Computed values

1. gaseous BMe2(iPr), name: isopropyldimethylborane: ωB97X-D3(BJ) center-to-ligand d<sub>min</sub>(B–C) 1.575 angstrom, longest B(center)–C(ligand) distance 1.585 angstrom, angle subtended at B by two C atoms 120 °
2. gaseous BMe2(iBu): PBE0-D3(BJ) shortest B–C bond distance between the central atom and a ligand 1.568 angstrom, longest center-to-ligand B-C distance 1.571 angstrom, IAO charge on the central B 0.39 e, central-atom B charge from Bader charge analysis 2.00 e
3. gaseous BMe2(CH2SiMe3): PBE0-D3(BJ) shortest B–C bond distance between the central atom and a ligand 1.548 angstrom, longest center-to-ligand B-C distance 1.573 angstrom, IAO charge on the central B 0.37 e, central-atom B charge from Bader charge analysis 2.00 e
4. gaseous BMeEt⁻, singlet, anion of: ethyl(methyl)boron: ωB97X-D3(BJ) center-to-ligand d<sub>min</sub>(B–C) 1.592 angstrom, longest B(center)–C(ligand) distance 1.600 angstrom, angle subtended at B by two C atoms 109 °
5. gaseous [BMe2(vinyl)]2: PBE0-D3(BJ) shortest B–C bond distance between the central atom and a ligand 1.561 angstrom, longest center-to-ligand B-C distance 1.569 angstrom, IAO charge on the central B 0.35 e, central-atom B charge from Bader charge analysis 2.02 e, central atom–central atom distance 3.616 angstrom
6. gaseous BMe2(OAc)⁺, doublet, cation of: (acetato)dimethylborane: ωB97X-D3(BJ) center-to-ligand d<sub>min</sub>(B–C) 1.659 angstrom, longest B(center)–C(ligand) distance 1.670 angstrom, distance from the boron centre to a ligand oxygen atom 1.513 angstrom, angle subtended at B by two C atoms 98 °, minimum C-B-O angle 118 °, max. bond angle C-B-O 119 °
7. gaseous BMe2(CH2tBu): PBE0-D3(BJ) shortest B–C bond distance between the central atom and a ligand 1.570 angstrom, longest center-to-ligand B-C distance 1.574 angstrom, IAO charge on the central B 0.38 e, central-atom B charge from Bader charge analysis 2.00 e
8. gaseous BMe2Et: PBE0-D3(BJ) shortest B–C bond distance between the central atom and a ligand 1.568 angstrom, longest center-to-ligand B-C distance 1.571 angstrom, IAO charge on the central B 0.40 e, central-atom B charge from Bader charge analysis 2.00 e